First-principles data

When As incorporated on the C sublattice (site 3 of 10) in TiSiC2 (No. 8) (1 in 20) is calculated with PBE, the net spin magnetization integrated over the cell is 0.916 μ_B and the largest single-site spin moment (m_max) is 0.094 μ_B.
When an isolated sheet of SnSSe (No. 156) (2 layers) is calculated with revPBE+D3(BJ), the cleaving energy is 0.6 J/m².